First-principles data

formula & space group & system & method & remark & result \\
\hline
Mn3CoGa4 & P4/mmm & - & MACE-MPA-0 (machine-learned potential) & - & formation energy -0.19 eV atom⁻¹ \\
In$_{4}$Al$_{2}$N$_{3}$Sb$_{3}$ & P3m1 & constrained to the In$_{4}$Al$_{2}$N$_{3}$As$_{3}$ lattice & LAK & - & density of electronic states g(E) within roughly 0.4 eV on either side of the Fermi level 0.203 states/eV per atom \\
Ti$_{4}$NiAg & P4/mmm & biaxial ε$_{∥}$ = +2%, (110) plane & OFR2 & - & density of electronic states g(E) within roughly 0.2 eV on either side of the Fermi level 0.743 states/eV per atom \\
Ge$_{4}$RuP$_{4}$ & P1 & ε_[100] = -2.25%, uniaxial & PBEsol & - & effective mass of electrons 0.22 m_e \\
Tl2AgRhCl6 & Fm-3m & - & PBEsol & - & theoretical band gap 0.47 eV \\
SrTaNO$_{2}$ & Ima2 & - & LDA & - & directionally averaged hole effective mass (harmonic mean) 0.445 m_e \\
Hg$_{2}$CdTe$_{3}$ & I4/mmm & - & PBEsol & - & density of electronic states g(E) within roughly 0.2 eV on either side of the Fermi level 0.501 states/eV per atom \\
TiPt$_{2}$Al$_{5}$ & I4/mmm & +2.4% [100] uniaxial strain, lateral dimensions fixed & LDA & - & density of electronic states g(E) within roughly 0.2 eV on either side of the Fermi level 0.316 states/eV per atom \\
Ti5AgIn4 & P4/mmm & - & PBEsol & - & density of electronic states g(E) within roughly 0.2 eV on either side of the Fermi level 0.870 states/eV per atom \\
Zn$_{4}$ScGaO$_{7}$ & P6$_{3}$/mmc & - & LDA & doubtful: it includes the strain energy of another functional's geometry & formation energy -2.20 eV atom⁻¹ \\
Mg2Ir2Ga3 & C2/m & - & r2SCAN & - & formation energy -0.52 eV atom⁻¹ \\
Sc$_{6}$Cu$_{2}$ZnAg$_{3}$ & I4mm & - & PBEsol & - & formation energy -0.30 eV atom⁻¹ \\
Pb$_{5}$CdSeTe$_{5}$ & P3m1 & constrained to the Pb$_{5}$ZnSeTe$_{5}$ lattice & r2SCAN & - & theoretical band gap 0.83 eV \\
Mg$_{5}$Zn & Amm2 & - & WC & doubtful: it includes the strain energy of another functional's geometry & formation energy 0.00 eV atom⁻¹ \\
ZnInBiTe & R3m & - & HSE06 & doubtful: it includes the strain energy of another functional's geometry & formation energy -0.27 eV atom⁻¹ \\
Y$_{2}$Al$_{3}$ & Cmcm & - & r2SCAN & - & theoretical band gap 0.00 eV \\